Computed values

Formula & System & Functional & Remark & Result \\
\hline
amorphous HfO2 with 6.7 OH per nm² & reaction OH* + triazole → C2H2N3* + H2O (triazole = 1,2,4-triazole), 1.19 nm² cell & r²SCAN+rVV10 & one patch of a glass that a learned potential made & Bader charge of the reacting Hf atom at the transition state 2.73 e; Bader charge of the reacting O atom at the transition state -1.24 e; Bader charge of the reacting H atom at the transition state 0.60 e \\
α-cristobalite SiO2(101) with 4.9 single silanols per nm² & reaction O-Hf(C5H5)(NMe2)2* + MeOH → O-Hf(C5H5)(NMe2)(OMe)* + HNMe2 (co-reactant's ligand exchange; following O-H* + HfCp(NMe2)3 → O-Hf(C5H5)(NMe2)2* + HNMe2; the grafted Hf is bonded to one O of the surface), 1.63 nm² cell & r²SCAN+rVV10 & the saddle covers only part of the step & Bader charge of the reacting Hf atom at the transition state 2.43 e; Bader charge of the reacting N atom at the transition state -1.24 e \\
Ru(0001) (clean surface) & reaction HfCl4 → HfCl3* + Cl* at a full inhibitor layer of trichloro(propyl)silane (bound by Si(nPr)Cl3 → SiC3H7Cl* + 2 Cl*; 1.3 per nm²), 1.57 nm² surface unit cell & r²SCAN+rVV10 & the inhibitors move aside, over an unknown barrier & Bader charge of the reacting Hf atom at the transition state 2.16 e; Bader charge of the reacting Cl atom at the transition state -0.57 e \\
amorphous Si3N4 with 4.3 NH2 and 4.3 NH per nm² & reaction N-H* + Hf(NMe2)4 → N-Hf(NMe2)3* + HNMe2 (Hf(NMe2)4 = tetrakis(dimethylamido)hafnium) at a full inhibitor layer of CF3COOH (bound by CF3COOH + NH2* → C2O2F3* + NH3; 3.4 per nm²), less one molecule per cell,, 1.16 nm² cell & r²SCAN+rVV10 & one patch of a glass that a learned potential made; the slab has a lower form & Bader charge of the reacting Hf atom at the transition state 2.40 e \\